r2SCAN + T-matrix and Boltzmann transport run on ZnInGaO4 (R3m), B on O's site, ordered model, (3 Ga + 1 Zn)-coordinated O site, charge +3, B relaxed off the site, like an interstitial beside a vacancy, no free-carrier scattering, averaged over directions (remark: this method missed its lab check on dopants that give free carriers; the defect's scattering is probably a little low; the real, disordered material conducts heat much less well; its structure depends on the supercell's size) finished: lattice thermal conductivity at 300 K (1e17 defects/cm³) = 24.0 W/(m K), lattice thermal conductivity at 300 K (1e18 defects/cm³) = 23.7 W/(m K), lattice thermal conductivity at 300 K (1e19 defects/cm³) = 21.5 W/(m K), lattice thermal conductivity at 300 K (1e20 defects/cm³) = 13.9 W/(m K), lattice thermal conductivity at 300 K (1e21 defects/cm³) = 6.28 W/(m K)